formula; symmetry; case; theory; r_min(B–As), charge state q = 0 [Å]; magnitude of the B displacement from its lattice site for defect charge 0 [Å]
cubic ordered In0.25Al0.75As; No. 215; In-site B, atomically ordered alloy; HSE06; 2.17; 0.02